Tersoff (force field) gives zinc blende SiGe (space group F-43m) a relative energy E_rel (reference: P3m1 structure) of 0.43 meV atom⁻¹.

DFT-PBEsol predicts that 2H-SiC (space group P63mc) (started as wurtzite) has a relative energy E_rel (reference: P3m1 structure) of 2.08 meV atom⁻¹.

PET-OMAD-S (machine-learned potential) gives hexagonal TaC (space group P6_3mc) (initialized in form 2 of P63mc) a relative energy E_rel (reference: P3m1 structure) of 0.61 meV atom⁻¹.

DFT (LDA) gives Zn2SSe (space group P-4m2) (remark: doubtful: it includes the strain energy of another functional's geometry) a relative energy E_rel (reference: P3m1 structure) of -4.16 meV atom⁻¹.

RPBE gives rhombohedral CoPd (space group R-3m) (remark: doubtful: it includes the strain energy of another functional's geometry) a relative energy E_rel (reference: P3m1 structure) of 36.83 meV atom⁻¹.

r2SCAN+D3(BJ) gives rhombohedral CdZnSe2 (space group R3m) a relative energy E_rel (reference: P3m1 structure) of -2.55 meV atom⁻¹.

DFT (LDA) predicts that TlSe-type InGaTe2 (space group I4/mcm) has a relative energy E_rel (reference: P3m1 structure) of 23.27 meV atom⁻¹.

WC gives rhombohedral RuNi (space group R-3m) (remark: doubtful: it includes the strain energy of another functional's geometry) a relative energy E_rel (reference: P3m1 structure) of 10.72 meV atom⁻¹.

DFT (LDA) gives CuGaO2 (space group Pna21) a relative energy E_rel (reference: P3m1 structure) of -133.6 meV atom⁻¹.

DFT-PBEsol predicts that orthorhombic BiScO3 (space group Pnma) has a relative energy E_rel (reference: P3m1 structure) of -165.1 meV atom⁻¹.

MACE-MPA-0+D3(BJ) (machine-learned potential) gives zinc-blende ZnS (space group F-43m) a relative energy E_rel (reference: P3m1 structure) of -1.83 meV atom⁻¹.

vdW-DF-cx predicts that tetragonal AgTlSe2 (space group I4_1/amd) (remark: doubtful: it includes the strain energy of another functional's geometry) has a relative energy E_rel (reference: P3m1 structure) of -89.68 meV atom⁻¹.

AM05 gives CsCl-type TiCu (starting from the CsCl-type structure) (remark: doubtful: it includes the strain energy of another functional's geometry) a relative energy E_rel (reference: P3m1 structure) of -118.8 meV atom⁻¹.

PBEsol+D3(BJ) predicts that CuPt-ordered In2PAs has a relative energy E_rel (reference: P3m1 structure) of -1.59 meV atom⁻¹.

PET-MAD-S 1.6+D3(BJ) (machine-learned potential) predicts that rhombohedral CdZnS2 (space group R3m) has a relative energy E_rel (reference: P3m1 structure) of -0.90 meV atom⁻¹.

SCAN gives hexagonal NaNbO2 (space group P6_3/mmc) (remark: doubtful: it includes the strain energy of another functional's geometry) a relative energy E_rel (reference: P3m1 structure) of -618.3 meV atom⁻¹.